First-principles data

According to r2SCAN, an O atom (of a hydroxyl; neighbours Ga at 1.92 Å (which has 4 O), Ga at 1.96 Å (4 O); H at 0.967 Å; 0.97 Å from the defect) at an O vacancy holding two H (charge +2; as one H on metal and a hydroxyl; the missing O was bonded to 2 In and 1 Ga; nearest metals Ga at 1.7 Å, In at 2.0 Å, In at 2.4 Å, Ga at 3.3 Å and Zn at 3.8 Å) in low-density a-InGaZnO4 (ρ = 4.75 g/cm³) (remark: such values missed their lab check; a learned potential made the glass) has a ¹⁷O quadrupolar coupling constant C_Q of 8.11 MHz and an EFG tensor asymmetry of 0.67.